BaAgGa2Sn (Imm2)
functional: r2SCAN
dip position in the reflection spectrum: 510 nm
dip reflectivity R_dip: 51 %

LaFe2Ge2 (I4/mmm)
functional: r2SCAN
dip position in the reflection spectrum: 480 nm
dip reflectivity R_dip: 41 %

Au3 Ge1 Sr2 (#25)
functional: r2SCAN
dip position in the reflection spectrum: 470 nm
dip reflectivity R_dip: 43 %

Hf1 Ni1 Rh1 Ti1 (#216)
functional: r2SCAN
dip position in the reflection spectrum: 590 nm
dip reflectivity R_dip: 33 %